First-principles data

Formula & Space group & Case & Theory & Remark & Result \\
\hline
amorphous InGaZnO4 with 6.9 OH per nm² & - & band of the bend of OH bonded to In and Zn (the lower in wavenumber of 2 such; one mode per cell) at the reacting site before the step O-H* + AlMe3 → O-AlMe2* + CH4, 1.2 nm² cell & GGA-PBEsol & not checked against measurements; one small patch, and a learned potential made the glass; less sure, as it couples to atoms that were held & infrared intensity per cell for polarization perpendicular to the surface 25 km/mol \\
germanium & - & Al(Ge)-C(Ge) associate, at the measured lattice, charge -1, C3v symmetry, local vibrational mode: the 2nd highest of 4, 2-fold degenerate & r2SCAN meta-GGA & - & proportion of the vibrational mode's kinetic energy localised on the carbon of the defect 0.93 \\
α-cristobalite SiO2(101) surface with 4.9 single silanol groups per nm² & - & C atom (in a molecule with no bond to the surface; bonded to 3 H and N; one of 4 alike) of intact adsorbed Mo(NtBu)2(NMe2)2, coverage 0.61 per nm² & r2SCAN on r2SCAN+rVV10 geometries & - & Bader atomic charge q(C) in the electronic ground state 0.38 e; QTAIM charge of C in the presence of the core hole, including the hole's charge -0.77 e; ΔN_Bader of the adsorbate (core-hole state minus ground state, overestimates charge transfer) 0.04; initial-state C 1s CLS range over like atoms (max − min) 0.35 eV \\
amorphous indium zinc oxide with an atomic In:Zn ratio of 5:1 & - & O atom (bonded to 3 In; to 4 In without the defect; 3.80 Å from the defect) at an O vacancy holding two H (charge +2; as one H on metal and a hydroxyl; the missing O was bonded to 3 In; nearest metals In at 2.0 Å, In at 2.3 Å, In at 2.7 Å, Zn at 2.8 Å and In at 3.5 Å) & LAK on r2SCAN geometries & such values missed their lab check; a learned potential made the glass & oxygen-17 quadrupolar coupling C_Q 2.29 MHz \\
clean (111) surface of rhodium & - & surface Rh atom (bonded to 9 Rh, and to Co of the adsorbate; level with the adsorbate-free surface's top heavy atom; one of 3 alike) beside the adsorbed product of the step Co(C5H5)(CO)* → Co(C5H5)* + CO* (earlier: CoCp(CO)2 dissociates at its bond to CO), coverage 1.01 per nm² & RPBE ΔSCF on r2SCAN+rVV10 geometries & its lab check passed, but had no case like this; may be in another magnetic state; the product may have lower forms & Rh 3d5/2 binding energy (referenced to the Fermi level, calibrated to one measured line) 306.95 eV; Rh 3d5/2 BE shift from the substrate signal -0.27 eV \\
electron ionization of gaseous HfF4(CO) with neutral loss of HfF4 to leave CO⁺ and 2 free electrons & - & - & CCSD(T)//ωB97X-D3(BJ) & not checked against measurements & thermochemical reaction threshold ΔE(0 K) 14.29 eV \\
Ta(CH3O)4(NH3)* → Ta(CH3OH)(CH3O)3(NH2)* on the N-terminated ε-TaN(10-11) surface & - & - & harmonic transition-state theory on optB88-vdW//rev-vdW-DF2 & the same calculation in rev-vdW-DF2 missed its lab check on barriers & log10(k1/s⁻¹), forward step, T = 200 °C 3.2; log10(k1/s⁻¹), forward step, T = 300 °C 5.0; log10(k1/s⁻¹), forward step, T = 400 °C 6.2; log10 of the reverse rate coefficient in s⁻¹ at 300 °C 8.5 \\
diffusion of the interstitial F along the Σ3 (112)[1-10] symmetric tilt grain boundary in L12 Al3Sc & - & - & r2SCAN meta-GGA & not checked against measurements & energy change on moving the defect from bulk Al3Sc to the boundary (negative if energetically favourable) -1.12 eV \\
cubic trinickel silicide & #221 & one excess Fe atom, having taken the site of one Ni, which it pushed off & r2SCAN meta-GGA & - & QTAIM atomic charge q(Fe) 0.46 e; local magnetic moment on Fe 2.79 μB; V_rel 21.2 Å³; shortest Fe-Ni interatomic distance 2.32 Å; shortest Fe-Si interatomic distance 2.56 Å \\
non-crystalline Ga2O3 & - & Ga atom (with a share of the trapped electrons; neighbours O at 1.83, 1.89 and 1.95 Å; nearest metal Ga at 2.52 Å; 1.42 Å from the defect) at an O vacancy (charge 0; the missing O was bonded to 3 Ga; nearest metals Ga at 1.4 Å, Ga at 1.8 Å, Ga at 2.2 Å, Ga at 2.8 Å and Ga at 3.0 Å) & r2SCAN ΔSCF & not checked against measurements; a learned potential made the glass & Ga 2p XPS binding energy shift vs. the mean over Ga atoms in the defect-free film -0.22 eV \\
the reaction MoF6* → MoF5* + F* on Mo(321) precovered with 10.8 NH per nm² & - & 1.11 nm² cell & harmonic transition-state theory on RPBE//rev-vdW-DF2 & the layer rearranges into a higher form than its reference, and a lower one may exist; may be too fast, as any rise to the separated fragments isn't counted; further bonds break past the saddle & log10(k1/s⁻¹), forward step, T = 200 °C -10.1; log10(k1/s⁻¹), forward step, T = 300 °C -6.4; log10(k1/s⁻¹), forward step, T = 400 °C -3.8; log10 γ (reaction probability per gas-phase collision with the surface, no blocking by the layer, 300 °C) -6.6 \\
zinc-blende ZnS & - & Ba(Zn) center & DD-RSH-CAM & - & r_min(Ba–S), charge state q = +2 2.90 Å; Δr(Ba) from the lattice site, q = +2 1.06 Å; r_min(Ba–S), charge state q = +1 2.81 Å; Δr(Ba) from the lattice site, q = +1 0.96 Å; r_min(Ba–S), charge state q = 0 2.76 Å; Δr(Ba) from the lattice site, q = 0 0.54 Å \\
clean (-111) facet of m-HfO2 & - & band of the Si-N stretch of N bonded to two C, Hf and Si (mixed with the symmetric Si-C stretch of CH3 bonded to Si; symmetric N-C stretch of CH3 bonded to N; one mode per cell) at the reacting site after the step SiMe2(NMe2)2 → SiMe2(NMe2)* + NMe2*, 1.3 nm² cell & GGA-PBEsol & not checked against measurements; the product may have lower forms & infrared intensity per cell for polarization perpendicular to the surface 1.5 km/mol \\
cubic nickel monoaluminide & #221 & freestanding [111]-oriented nanowire, 1.92 nm in diameter,, 122 atoms per repeat, as Al61Ni61 & RPBE on rescaled r2SCAN geometries & - & electronic density of states at the Fermi energy, N(EF) 0.564 states/(eV atom) \\
the reaction TiCpCl3(g) + 7/2 SiH4(g) → TiSi2(s) + CpH(g) + 3/2 SiCl2(g) + 13/2 H2(g) & - & - & ωB97M(2) with measured sublimation enthalpies and rev-vdW-DF2's formation energy of the solid & the same calculation in ωB97M-V missed its lab check & heat of reaction at 298 K (ΔH) 2.38 eV \\
O vacancy with added F near the interface of monoclinic HfO2(001) on amorphous SiO2 & - & 0.8 Å into the monoclinic HfO2 from interface 2 & r2SCAN meta-GGA & one site in one model; a lower state of another sort isn't counted; not checked against measurements & passivation reaction energy (negative if exothermic) exchanging atoms with F2 molecules (Fermi level at mid-gap of monoclinic HfO2) -5.98 eV; passivation reaction energy (negative if exothermic) from HF, releasing 1/2 H2 (Fermi level at mid-gap of monoclinic HfO2) -3.16 eV \\